First-principles data

Within r2SCAN+rVV10 with HSE06 band edges, Rh(111) on Al2O3(100) (β-gallia structure) is found to have an Ec − EF at the interface of 3.08 eV.
Within r2SCAN+rVV10 with HSE06 band edges, CuZn(110)/wolframite-type ZnWO4(010) is found to have an Ec − EF at the interface of 0.77 eV.
Within DFT (r2SCAN), arsenic substituting for germanium at the Al(001)/Ge(001) interface (1.55 x 10^14 cm^-2) (remark: an idealized interface; this method failed its lab check) is found to have an n-type SBH of 0.14 eV and a hole barrier height of 0.21 eV.
Within DFT (r2SCAN), a film of NiSi on SiGe(100) is found to have an interface energy per unit area of 1.49 J m-2.
P3121 BaZnO2(10-10) on P63/mmc MoSe2(0001) was studied in r2SCAN+rVV10 with HSE06 band edges, where its ΔEv (film relative to the substrate) equals -0.72 eV and its ΔEc (film relative to the substrate) equals 1.86 eV.
Within r2SCAN with HSE06 band edges, ScSb on Ge(111) (remark: this method failed its lab check) is found to have an Ec − EF at the interface of -0.06 eV and an EF − Ev at the interface of 0.71 eV.
Within r2SCAN with hybrid band edges, amorphous Hf0.8Si0.2O2 on GaAs (remark: a learned potential made the glass; this method failed its lab check) is found to have a conduction band discontinuity (barrier for electrons) of 2.361 eV and a valence band discontinuity (barrier for holes) of 3.006 eV.
Within r2SCAN+rVV10, the La2O3(0001) (P-3m1)/MgWO4(010) (P2/c) interface is found to have an interface separation energy of 1.00 J m-2, a shortest nearest-neighbor distance across the interface of 1.90 Å and an interfacial dipole of -0.07 eV.
the CdSSe (Se fraction 0.4375)/Hg0.6875Mg0.3125S0.25Se0.75 interface on a (001) InP substrate was studied in HSE06 with spin–orbit coupling, where its ΔEc (second layer relative to the first layer) equals -0.537 eV, its ΔEv (first layer relative to the second layer) equals -0.354 eV, its computed bandgap of the first layer equals 1.697 eV and its computed bandgap of the second layer equals 0.805 eV.
nickel substitution for tungsten at the WSi2(110)/Si(111) interface (0.49 x 10^14 cm^-2) was studied in DFT (r2SCAN) (remark: another sort of site lies lower; an idealized interface; this method failed its lab check), where its electron barrier change due to interface doping, ΦBn(doped) − ΦBn(clean) equals -0.01 eV.
Within r2SCAN+rVV10, the AlTi4N3(0001) (P63/mmc)/PbSb2O6(11-20) (P-31m) interface is found to have a shortest nearest-neighbor distance across the interface of 1.99 Å and an interfacial dipole of 0.41 eV.
Sn substituting for Si at the NiSi(212)/Si(001) interface (1.69 x 10^14 cm^-2) was studied in DFT (r2SCAN) (remark: an idealized interface; this method failed its lab check), where its electron barrier change due to interface doping, ΦBn(doped) − ΦBn(clean) equals -0.05 eV.
Within DFT (r2SCAN), Ga substituting for Si at the TiSi(010)/Si(110) interface (1.59 x 10^14 cm^-2) (remark: an idealized interface; this method failed its lab check) is found to have an n-type SBH of 0.40 eV and a hole barrier height of 0.38 eV.
an InGaAs2(112) (P-4m2) [zincblende (110)]/ZnSnAs2(110) (I-42d) junction, lattice match 2 was studied in r2SCAN+rVV10 with HSE06 band edges (remark: not checked against measurements), where its ΔEv (film relative to the substrate) equals 0.01 eV and its ΔEc (film relative to the substrate) equals -0.08 eV.
Within r2SCAN with HSE06 band edges, a crystalline V3Mo gate on ZrO2, interfacial oxygen 4.5 nm⁻² (remark: a learned potential made the glass; doubtful) is found to have an EF − Ev at the interface of 3.991 eV.
Within HSE06 with spin–orbit coupling, the Zn0.875Cd0.125S0.5625Te0.4375/Hg0.375Zn0.625S0.4375Se0.5625 interface on a (001) Cd0.5625Mg0.4375S substrate is found to have a ΔEc (second layer relative to the first layer) of -0.996 eV, a ΔEv (first layer relative to the second layer) of 0.366 eV, a computed bandgap of the first layer of 2.027 eV and a computed bandgap of the second layer of 1.397 eV.